monolayer MoS2, after replacing 8.6 S per nm² by O, 1.40 nm² cell by r2SCAN+rVV10 (remark: from a provisional projection) -> average ICOHP of the O-Mo bonds for added O coordinated to 3 Mo -3.51 eV, average O–Mo ICOBI of added O atoms coordinated to 3 Mo 0.54
bare Ru(0001) slab, reaction Ru(C6H6)(chd) → Ru(chd)* + C6H6* (Ru(C6H6)(chd) = (benzene)(1,3-cyclohexadiene)ruthenium) at a full inhibitor layer of acetic acid (bound by AcOH → C2H3O2* + ½ H2; 7.6 per nm²), lateral cell area 1.57 nm², under 10 Pa of gas by transition-state theory on optB88-vdW//r2SCAN+rVV10 (remark: not checked against measurements; a structure isn't fully relaxed; a surface atom is drawn up, over an unknown barrier; from a constrained structure, not a true saddle; the final products' energy is unknown; the top may be a constrained point on the way into the layer; with estimated vibrations) -> log10 of the site-normalized net reaction rate in s⁻¹ at 150 °C, with competing channels neglected -61.9, log10 of the site-normalized net reaction rate in s⁻¹ at 250 °C, with competing channels neglected -50.3, log10 of the site-normalized net reaction rate in s⁻¹ at 350 °C, with competing channels neglected -42.4
amorphous SiO2 surface with an OH density of 4.1 nm⁻², reaction O-H* + HfCp2Cl2 → O-Hf(C5H5)Cl2* + CpH (HfCp2Cl2 = dichlorobis(cyclopentadienyl)hafnium) at a full inhibitor layer of (dimethylamino)trimethylsilane (bound by SiMe3(NMe2) + H* → SiC3H9* + C2H7N; 2.8 per nm²), lateral cell area 1.45 nm², under 10 Pa of gas by transition-state theory on r2SCAN+rVV10 (remark: not checked against measurements; a higher saddle may lie on the way; a spectator ligand has slipped on or left its metal; one patch of a glass that a learned potential made; the slab has a lower form; with estimated vibrations) -> log10 A (s⁻¹), reaction from the adsorbed state, 250 °C 10.6, decadic logarithm of the rate coefficient in s⁻¹ for reaction out of the adsorbed state at 250 °C -26.2
Mo [No. 229], Sn solute atom at an Mo lattice site, coherent TB on (112), by r²SCAN -> QTAIM charge of Sn in the site adjacent to the fault plane -0.24 e, shortest interatomic distance from Sn at the site adjacent to the fault plane (closest site) 2.801 Å, Bader charge of Sn far from the fault -0.22 e, shortest interatomic distance to Sn at a site far from the fault 2.801 Å, relaxation volume far from the fault 4.0 Å^3
Pt [No. 225], substrate-free layer, 0.39 nm thick, parallel to the (100) plane, 2 monolayers by RPBE on rescaled PBEsol geometries (remark: not checked against measurements) -> excess energy with respect to bulk at 0 K 0.806 eV per atom, effective surface energy γ_eff at 0 K (excess energy per nominal area) 1.62 J m-2
tetragonal GeO2, substitutional Mn on the Ge site, lowest-energy configuration for each charge state by r²SCAN (remark: the supercell may bias an open shell's anisotropy; not checked against measurements) -> lowest eigenvalue of the elastic dipole tensor in charge state 0 (positive for lattice expansion) -0.7 eV, median of the three elastic dipole tensor eigenvalues for the defect with charge 0 (positive when the crystal tends to expand) -0.1 eV, largest eigenvalue of the defect force-dipole tensor at charge 0 (positive when the defect expands the lattice) 0.3 eV
free-standing (011) slab of nonpolar orthorhombic (Pbcn) Hf0.5Zr0.5O2 with 5 cation layers, indices defined for lattice constants 4.9, 5.7, 5.2 Å, hafnium and zirconium occupying alternate planes, nothing adsorbed by one-shot HSE06 on r2SCAN+rVV10 orbitals and geometries (remark: not checked against measurements; it may have no barrier to the lower form; only metastable) -> E_surf (mean of both faces) 1.68 J m-2, energy with respect to the bulk monoclinic (P21/c) phase 880.7 meV per cation
low-density amorphous InGaZnO4 (4.75 g/cm³), O atom (bonded to 1 In, 1 Ga and 1 Zn; 3.99 Å from the defect) at interstitial H (charge +1; as a hydroxyl; nearest metals Ga at 2.4 Å, Ga at 2.6 Å, Zn at 2.7 Å, Zn at 2.9 Å and In at 3.2 Å) by LAK on r2SCAN geometries (remark: such values missed their lab check; a learned potential made the glass) -> ¹⁷O quadrupole coupling C_Q (eQV_zz/h) 4.21 MHz
amorphous In-Zn oxide (In:Zn = 1:3), O atom (bonded to 2 In and 2 Zn; 2.69 Å from the defect) at interstitial H (charge -1; as H on metal; nearest metals Zn at 1.7 Å, Zn at 1.8 Å, Zn at 2.5 Å, Zn at 2.6 Å and Zn at 3.0 Å) by r²SCAN (remark: such values missed their lab check; a learned potential made the glass; usually not the lowest form at this charge; includes a lasting rearrangement of the glass) -> ¹⁷O quadrupole coupling C_Q (eQV_zz/h) 0.99 MHz, ηQ 0.40
dimerized Si(100) slab (2×1 reconstruction, one terminal H per dimer atom), band of the bend of SiH bonded to three Si (8 modes per cell) at the reacting site before the step Si-H* + SiCl4 → Si-SiCl3* + HCl, lateral cell size 1.2 nm² by r2SCAN+rVV10 -> harmonic frequency ω of the band's lowest-frequency mode 609 1/cm, harmonic wavenumber of the highest mode in the band 626 1/cm
gas-phase dissociation TaCl5(py) → TaCl4(py) + Cl, py: pyridine by ωB97M-V//ωB97X-D3(BJ) (remark: not checked against measurements) -> bond cleavage energy at 0 K 3.61 eV
removal of one fluorine atom from an isolated CoHF molecule to leave CoH by B2GP-PLYP-D3(BJ)//ωB97X-D3(BJ) (remark: not checked against measurements; spin-contaminated; an electronic state is unsure) -> bond cleavage energy at 0 K 5.50 eV
bare NiSi(010), in the setting Pnma, whose b is the shortest axis, reaction H2 → H* + H*, 1.13 nm² cell, gas at 10 Pa by transition-state theory on rev-vdW-DF2//r2SCAN+rVV10 (remark: r2SCAN+rVV10 missed its lab check on barriers; the slab has a lower form) -> Arrhenius Ea of the reaction from the adsorbed state at 250 °C 0.33 eV, decadic logarithm of the rate coefficient in s⁻¹ for reaction out of the adsorbed state at 250 °C 9.7, log10 of the reverse rate constant in s⁻¹ at 250 °C 11.5, log10 of the reactive sticking coefficient at 250 °C -4.5
zinc-blende GaP [F-43m], C on Ga's site, charge -1, C relaxed off the site by r²SCAN -> C–P distance for the 3 nearest P atoms among the neighbors of C and of its initial site 1.82 Å, C–P bond-stretching force constant k (3 closest P among the neighbours of C and of its original site) 11.0 eV/Å², C–P distance (4th nearest P among the neighbors of C and of its original site) 3.13 Å, C–P stretching force constant for the 4th nearest P among the neighbors of C and of its initial site 0.9 eV/Å²
gas-phase reaction AlH2(hmds) → AlH2 + hmds, hmds: bis(trimethylsilyl)amido by ωB97M-V//PBE0-D3(BJ) (remark: not checked against measurements) -> bond dissociation enthalpy (BDE) at 298 K 475.4 kJ mol⁻¹, ΔrG (298 K, 1 bar) 419 kJ mol⁻¹, ΔrG (500 K, 1 bar) 381 kJ mol⁻¹, ΔrG (700 K, 1 bar) 344 kJ mol⁻¹
tetragonal BaTiO3 [P4mm], interstitial Si by HSE06 + a hydrogenic model with r2SCAN's band mass (remark: the perfect host is probably unstable at 0 K; a lower state may be missing; the host's gap is unsure; this method missed its lab check) -> (0/+) thermodynamic transition level above the valence band edge 3.37 eV, (0/+) thermodynamic transition level below the conduction band edge 0.00 eV